{"compound": "K2Ni(CO3)2·4H2O", "space_group": "P21/c, No. 14", "method": "r²SCAN+U+rVV10", "field gradient Vzz (K) [×10²¹ V/m²]": 1.77, "field gradient's asymmetry (K)": 0.04, "quadrupole coupling size (K) [MHz]": 2.58, "highest NQR line (K) [MHz]": 1.29, "field gradient Vzz (Ni) [×10²¹ V/m²]": 1.18, "field gradient's asymmetry (Ni)": 0.72}
{"compound": "YRh3Si2", "space_group": "P6/mmm, No. 191", "method": "r2SCAN", "field gradient Vzz (Y) [×10²¹ V/m²]": 2.55, "field gradient's asymmetry (Y)": 0.00, "field gradient Vzz (Rh) [×10²¹ V/m²]": 4.79, "field gradient's asymmetry (Rh)": 0.15, "field gradient Vzz (Si) [×10²¹ V/m²]": -4.01, "field gradient's asymmetry (Si)": 0.00}
{"compound": "Na3GdI3Br3", "space_group": "R3", "method": "r²SCAN+rVV10", "field gradient Vzz (Gd) [×10²¹ V/m²]": 0.40, "field gradient's asymmetry (Gd)": 0.00, "quadrupole coupling size (Gd) [MHz]": 12.4, "highest NQR line (Gd) [MHz]": 6.19, "field gradient Vzz (I) [×10²¹ V/m²]": 12.9, "field gradient's asymmetry (I)": 0.80}
{"compound": "ScHfPt4In2", "space_group": "P-6m2", "method": "r2SCAN", "field gradient Vzz (Sc) [×10²¹ V/m²]": -2.96, "field gradient's asymmetry (Sc)": 0.00, "quadrupole coupling size (Sc) [MHz]": 15.8, "highest NQR line (Sc) [MHz]": 3.38, "field gradient Vzz (Hf) [×10²¹ V/m²]": -16.5, "field gradient's asymmetry (Hf)": 0.00}
{"compound": "SeS", "space_group": "C2, No. 5", "method": "r²SCAN+rVV10", "field gradient Vzz (Se) [×10²¹ V/m²]": -58.3, "field gradient's asymmetry (Se)": 0.46, "field gradient Vzz (S) [×10²¹ V/m²]": -24.8, "field gradient's asymmetry (S)": 0.63, "quadrupole coupling size (S) [MHz]": 41.7, "highest NQR line (S) [MHz]": 22.2}
{"compound": "KMgScCl6", "space_group": "P-31c, No. 163", "method": "r²SCAN+rVV10", "field gradient Vzz (K) [×10²¹ V/m²]": -0.74, "field gradient's asymmetry (K)": 0.00, "quadrupole coupling size (K) [MHz]": 1.07, "highest NQR line (K) [MHz]": 0.537, "field gradient Vzz (Mg) [×10²¹ V/m²]": -0.021, "field gradient's asymmetry (Mg)": 0.00}
{"compound": "Ca2MgAg4Zn3", "space_group": "P-4m2, No. 115", "method": "r2SCAN", "field gradient Vzz (Ca) [×10²¹ V/m²]": 1.15, "field gradient's asymmetry (Ca)": 0.35, "quadrupole coupling size (Ca) [MHz]": 1.14, "highest NQR line (Ca) [MHz]": 0.241, "field gradient Vzz (Mg) [×10²¹ V/m²]": -0.29, "field gradient's asymmetry (Mg)": 0.00}
{"compound": "Ac2MgRhO6", "space_group": "P21/c, No. 14", "method": "r2SCAN", "field gradient Vzz (Mg) [×10²¹ V/m²]": 0.48, "field gradient's asymmetry (Mg)": 0.57, "quadrupole coupling size (Mg) [MHz]": 2.29, "highest NQR line (Mg) [MHz]": 0.652, "field gradient Vzz (Rh) [×10²¹ V/m²]": -15.5, "field gradient's asymmetry (Rh)": 0.09}
{"compound": "Sc4AuCBi", "space_group": "Cmcm, No. 63", "method": "r2SCAN", "field gradient Vzz (C) [×10²¹ V/m²]": 0.53, "field gradient's asymmetry (C)": 0.51, "field gradient Vzz (Bi) [×10²¹ V/m²]": -16.9, "field gradient's asymmetry (Bi)": 0.02, "quadrupole coupling size (Bi) [MHz]": 173, "highest NQR line (Bi) [MHz]": 28.8}
{"compound": "Ca8Rh2Sn", "space_group": "C2/m, No. 12", "method": "r2SCAN", "field gradient Vzz (Rh) [×10²¹ V/m²]": -1.55, "field gradient's asymmetry (Rh)": 0.13, "field gradient Vzz (Sn) [×10²¹ V/m²]": 7.68, "field gradient's asymmetry (Sn)": 0.59}
{"compound": "VAgAl2", "space_group": "P4/mmm, No. 123", "method": "r2SCAN", "field gradient Vzz (Al) [×10²¹ V/m²]": 0.17, "field gradient's asymmetry (Al)": 0.00, "quadrupole coupling size (Al) [MHz]": 0.612, "highest NQR line (Al) [MHz]": 0.184}
{"compound": "Ca5In4Ge", "space_group": "P4/mmm, No. 123", "method": "r2SCAN", "field gradient Vzz (Ge) [×10²¹ V/m²]": 0.90, "field gradient's asymmetry (Ge)": 0.00, "quadrupole coupling size (Ge) [MHz]": 4.27, "highest NQR line (Ge) [MHz]": 0.712}
{"compound": "Ti4In", "space_group": "Immm, No. 71", "method": "r2SCAN", "field gradient Vzz (In) [×10²¹ V/m²]": 14.6, "field gradient's asymmetry (In)": 0.45, "quadrupole coupling size (In) [MHz]": 273, "highest NQR line (In) [MHz]": 44.8}
{"compound": "InGaAl2Br8", "space_group": "P-3m1, No. 164", "method": "r²SCAN+rVV10", "field gradient Vzz (In) [×10²¹ V/m²]": -3.49, "field gradient's asymmetry (In)": 0.00, "quadrupole coupling size (In) [MHz]": 65.1, "highest NQR line (In) [MHz]": 10.8, "field gradient Vzz (Ga) [×10²¹ V/m²]": -0.82, "field gradient's asymmetry (Ga)": 0.00}
{"compound": "NiSiO3", "space_group": "C2/c, No. 15", "method": "r²SCAN+U", "field gradient Vzz (Si) [×10²¹ V/m²]": -3.28, "field gradient's asymmetry (Si)": 0.39}
{"compound": "TlMnVCl6", "space_group": "C2", "method": "r²SCAN+U+rVV10", "field gradient Vzz (Tl) [×10²¹ V/m²]": -5.13, "field gradient's asymmetry (Tl)": 0.18, "field gradient Vzz (Mn) [×10²¹ V/m²]": 0.64, "field gradient's asymmetry (Mn)": 0.77, "quadrupole coupling size (Mn) [MHz]": 5.10, "highest NQR line (Mn) [MHz]": 1.40}